Calculated properties

According to r²SCAN+rVV10, La<sub>3</sub>Sb<sub>2</sub>Y (space group Immm) has a mean Bader basin volume (La) of 28.2 Å³, a mean Bader basin volume (Y) of 22.4 Å³ and a mean Bader basin volume (Sb) of 42.2 Å³. At the r²SCAN+U level, SrNiO3 (space group Pm-3m) shows a mean Bader basin volume (Sr) of 15.0 Å³, a mean Bader basin volume (Ni) of 7.0 Å³ and a mean Bader basin volume (O) of 11.5 Å³. According to r²SCAN, O<sub>6</sub>OsSrTi (space group C2) has a mean Bader basin volume (Sr) of 17.7 Å³, a mean Bader basin volume (Ti) of 7.0 Å³, a mean Bader basin volume (Os) of 10.2 Å³ and a mean Bader basin volume (O) of 14.8 Å³. According to r²SCAN, As<sub>4</sub>Ni<sub>3</sub>PdSr<sub>2</sub> (space group P-4m2) has a mean Bader basin volume (Sr) of 17.1 Å³, a mean Bader basin volume (Ni) of 14.0 Å³, a mean Bader basin volume (Pd) of 18.9 Å³ and a mean Bader basin volume (As) of 20.8 Å³.